Calculated properties

HSE06 on r2SCAN geometries gives the recoil ejection of HfCl4 from the surface of amorphous HfO2 surface with 6.7 nm⁻² OH, modified by OH→Cl replacement at 6.7 nm⁻² (HfCl4 kicked as a unit along the outward surface normal, shared ligands included, bound by 2 Hf-O and 4 Cl-Hf bonds, Hf 2.37 Å below the topmost atom, 1.19 nm² supercell, T = 0 K) (remark: not checked against measurements; a learned potential made the glass) a frozen-geometry removal energy E_rem of neutral HfCl4 of 12.84 eV.